Calculations on NbCo₂ in P6₃/mmc, hexagonal (-3% equibiaxial strain in (101̄0)) with PBEsol (remark: doubtful) yield an energy relative to the unstrained cell of 34.49 meV/atom.

Calculations on okayamalite (Ca₂B₂SiO₇) (ε_[100] = +1%, uniaxial) with PBEsol yield an energy relative to the unstrained cell of 0.762 meV/atom and a uniaxial stress, positive in tension of 2.493 GPa.

Calculations on Ba₂HfBiO₆ in P1̄, triclinic (-0.8% equibiaxial strain in (010)) with MACE-MPA-0 (machine-learned potential) (remark: doubtful) yield an energy relative to the unstrained cell of 1.410 meV/atom and a mean in-plane stress, positive in tension of -1.776 GPa.

With PET-OMat-S (machine-learned potential), we obtain for spinel trinickel tetraselenide ((001) biaxial strain, ε∥ = +1.5%, ε⊥ = 0) an energy relative to the unstrained cell of 5.091 meV/atom and a mean in-plane stress, positive in tension of 2.973 GPa.

Calculations on Ag₃Cu₅ in P2/m, monoclinic (-1.5% equibiaxial strain in (001)) with PET-OMat-S (machine-learned potential) yield an energy relative to the unstrained cell of 1.518 meV/atom and a mean in-plane stress, positive in tension of -1.222 GPa.

With r²SCAN, we obtain for Li₁₄P₂N₆O₃ in P3̄, trigonal (-1.2% equibiaxial strain in (0001)) an energy relative to the unstrained cell of 2.138 meV/atom and a mean in-plane stress, positive in tension of -2.669 GPa.

Calculations on ordered Mg₀.₁₂₅Zn₀.₈₇₅O in Cm, monoclinic (-1.6% equibiaxial strain in (100)) with rigid-ion Morse (force field) yield an energy relative to the unstrained cell of 3.427 meV/atom and a mean in-plane stress, positive in tension of -2.927 GPa.

With SevenNet-l3i5 (machine-learned potential), we obtain for Ca₂FeO₃Cl in P4/nmm, tetragonal (-2% equibiaxial strain in (001)) an energy relative to the unstrained cell of 6.994 meV/atom and a mean in-plane stress, positive in tension of -3.465 GPa.

With MACE-MPA-0 (machine-learned potential), we obtain for B₅N₃As₂ in Cm, monoclinic (-2% equibiaxial strain in (001)) (remark: doubtful: it relaxed to a cell whose proportions differ from the given one's by over 8%) an energy relative to the unstrained cell of 6.798 meV/atom and a mean in-plane stress, positive in tension of -6.119 GPa.

Calculations on Mn₂SnPb₃ in Fmm2, orthorhombic (+2.4% equibiaxial strain in (001)) with PET-OMat-S (machine-learned potential) yield an energy relative to the unstrained cell of 6.689 meV/atom and a mean in-plane stress, positive in tension of 1.781 GPa.

Calculations on ordered In₀.₅Ga₀.₅P₀.₇₅As₀.₂₅ in Pm, monoclinic (+1.5% equibiaxial strain in (001)) with SevenNet-l3i5 (machine-learned potential) yield an energy relative to the unstrained cell of 4.035 meV/atom and a mean in-plane stress, positive in tension of 1.761 GPa.

With PET-OMat-S+D3(BJ) (machine-learned potential), we obtain for InGaAl2P2SbAs in Cm (-3% biaxial strain in the (010) plane) an energy relative to the unstrained cell of 15.13 meV/atom and a mean in-plane stress, positive in tension of -3.348 GPa.